With DFT-HSE06, we obtain for a sheet of W2Te3S (-1.5% biaxial strain in its plane) (remark: doubtful) a valence band maximum below the vacuum level of 5.37 eV.
Calculations on a sheet of MoO2 with DFT-HSE06 yield a valence band maximum below the vacuum level of 7.33 eV.